Simulation summary

| compound | theory | remark | d_min(adatom–W) at the lowest-energy adsorption site [Å] | elevation above the unadsorbed surface's outermost atom at the energetically lowest site [Å] | Bader charge at the most stable site [e] | adatom local spin magnetic moment, magnitude, by Hirshfeld analysis at the energetically most favourable site [μ_B] |
|---|---|---|---|---|---|---|
| single rhodium adatom on the (110) surface of tungsten with half a monolayer of oxygen ordered (2×1) in threefold hollow sites | r²SCAN+rVV10 | the adatom is metastable, as it's lower once it enters or rearranges the surface | 2.39 | 0.68 | -0.40 | 0.00 |